We ran r2SCAN+D3(BJ) on Hg3As2I2 (space group No. 12) (pressurized to 3 GPa) and found that its longest distance from Hg to its first shell of neighbours is 2.970 Å and its change in volume is -9.358 %.
We ran r²SCAN on Ag2HgGeS3Te (space group No. 8) (under biaxial strain of +1.5% in the (001) plane) and found that its longest distance from Hg to its first shell of neighbours is 2.763 Å and its strain normal to the (001) plane is -1.980 %.
When HgSnSe (space group No. 67) (pressurized to 4.5 GPa) is calculated with r²SCAN, the longest distance from Hg to its first shell of neighbours is 3.379 Å and the change in volume is -10.99 %.